First-principles data

In-Ga-Zn oxide (amorphous, 2:1:1 metal atomic ratio), O atom (bonded to 1 In, 1 Ga and 1 Zn; 2.69 Å from the defect) at interstitial H (charge +1; as a hydroxyl; nearest metals Zn at 2.4 Å, In at 2.6 Å, Zn at 2.6 Å, Ga at 2.7 Å and In at 2.8 Å) / HSE06 on r2SCAN geometries (remark: such values missed their lab check; a learned potential made the glass; includes a lasting rearrangement of the glass) / oxygen-17 quadrupolar coupling C_Q 5.77 MHz